First-principles data

## TiRuIrSn [I-4m2], neutral Ru-on-Ti antisite, 32-atom cell
r2SCAN meta-GGA results
density of states N(E) averaged over approximately EF ± 0.4 eV: 0.357 states/eV per atom